DFT results

formula & space group & system & functional & result \\
\hline
Hf4Ta2TlB8Bi & C2/c & - & r2SCAN & net spin moment 0.00 μ_B/atom \\
BaPtSb & P-6m2, hexagonal & - & r²SCAN+rVV10 & ρ 8.57 g/cm^3; energy relative to competing phases -52 meV per atom; energy of cohesion 4.79 eV/atom; density of states at the Fermi energy 0.60 per eV per atom \\
Hf6Cd4Tl2N3 & C2/m, monoclinic & (001) face & LDA & work function Φ 4.59 eV \\
V2AlB6 & P6/mmm, hexagonal & - & r2SCAN & cell volume per atom 8.0 Å3/atom \\